α-cristobalite SiO$_2$(101) surface with a single-silanol density of 4.9 nm⁻², reaction O-GaMe2* → O-Ga(CH2)* + CH4 (hydrogen transfer between ligands; following O-H* + GaMe3 → O-GaMe2* + CH4; the grafted Ga is bonded to one O and one OH of the surface), slab model with a 1.63 nm² lateral cell by transition-state theory on r²SCAN+rVV10 (remark: not checked against measurements; a lower path may exist) => log10 of the rate constant of crossing the barrier in s⁻¹ (100 °C) -34.7, log10 of the rate constant of crossing the barrier in s⁻¹ (200 °C) -24.5, log10 of the rate constant of crossing the barrier in s⁻¹ (300 °C) -17.9, log10 of the rate constant of crossing the barrier in s⁻¹ (400 °C) -13.2
H/Si(001)-(2×1) with ε∥ = −1.5%, reaction H* + H* → H2(g) (recombinative desorption) with one atom from each of two neighbouring top atoms that aren't dimerised (SiH-H and SiH-H), slab model with a 2.29 nm² lateral cell by transition-state theory on r²SCAN+rVV10 (remark: this method missed its lab check on barriers; a lower path may exist) => log10 of the rate constant of crossing the barrier in s⁻¹ (400 °C) -6.2, log10 of the rate constant of crossing the barrier in s⁻¹ (600 °C) -1.7, log10 of the rate constant of crossing the barrier in s⁻¹ (800 °C) 1.1, log10 of the rate constant of crossing the barrier in s⁻¹ (1000 °C) 3.1
H-terminated Si(001)-(2×1) except at the reaction site, reaction CH3* + H* → CH4(g) (recombinative desorption) at neighbouring atoms of two dimers in one row (Si-CH3 and Ge-H), slab model with a 2.36 nm² lateral cell by transition-state theory on r²SCAN+rVV10 (remark: this method missed its lab check on barriers; a state with two lone dangling bonds may have a lower, spin-polarized form) => log10 of the rate constant of crossing the barrier in s⁻¹ (400 °C) -6.9, log10 of the rate constant of crossing the barrier in s⁻¹ (600 °C) -2.3, log10 of the rate constant of crossing the barrier in s⁻¹ (800 °C) 0.6, log10 of the rate constant of crossing the barrier in s⁻¹ (1000 °C) 2.6